When CsKO (space group R3m) is calculated with r²SCAN+rVV10, the effective mass of conduction electrons within the a–b plane is 0.37 m₀ and the conduction-band effective mass along c is 0.44 m₀.

We ran r2SCAN on Li5NbO5 (space group C2/c) and found that its electron effective mass along b is 0.97 m₀, its electron effective mass m<sub>e</sub>* at 2° from the (001) normal is 1.1 m₀ and its electron effective mass m<sub>e</sub>* at 2° from a is 1.2 m₀.